DFT results

Q: What does DFT-HSE06 give for NbInO4 (C2/m)?
A: The electronic dielectric constant is 3.92, the refractive index n is 1.98, the birefringence is 0.120, the sub-bandgap reflectance is 0.108 and the electronic part of the polarisability (α_el) is 10.1 Å³ per formula unit.

Q: What does r²SCAN+rVV10 give for In2SrSe4 (Cccm) (T = 600 K)?
A: The lattice thermal conductivity (κ_l) along [100] is 1.3 W m⁻¹ K⁻¹, the κ_L along b is 0.70 W m⁻¹ K⁻¹ and the κ_lat (c axis) is 0.75 W m⁻¹ K⁻¹.

Q: What does r²SCAN+U give for VHf2Ba3O9 (C2/m) (T = 300 K)?
A: The cubic force at classical thermal amplitudes (% of harmonic) is 14, the four-phonon percentage of the total scattering rate of heat-carrying phonons is 6 and the wave-like tunneling share of κ_L in percent is 9.

Task: estimate the r²SCAN with spin–orbit coupling result for Ta2NiSe5 (Cmcm) (remark: The undoped crystal's own electrons and holes change the coefficient by 10 μV/K or more up to 10²⁰ per cm³ at 300 K, up to 10²¹ at 600 K and up to 10²¹ at 900 K, and the second set's often at heavier doping and lower temperature too. Those values, of which some even have their sign reversed, hang on the overlap, and on giving electrons and holes the same relaxation time. r2SCAN can close a real gap. HSE06 gives these bands no gap).
Answer: Seebeck coefficient along c at zero doping and T = 300 K 43 μV/K, Seebeck coefficient along c at zero doping and T = 600 K 78 μV/K and Seebeck coefficient along c at zero doping and T = 900 K 95 μV/K